Simulation summary

formula; space group; method; net magnetic moment [μB/atom]
BiThSb; No. 62; r2SCAN+rVV10; 0.00
CdZn2P2; P-3m1; r²SCAN; 0.00